{"formula": "RbLiSnCl6", "sg": "P312", "case": "-1.6% biaxial strain in the (0001) plane", "xc": "DFT-HSE06", "lattice constant a [Å]": 6.482, "lattice constant c [Å]": 7.469, "density [g/cm³]": 2.590, "mean distance to the nearest neighbour [Å]": 2.554, "shortest distance from Sn to its first shell of neighbours [Å]": 2.444, "longest distance from Sn to its first shell of neighbours [Å]": 2.444}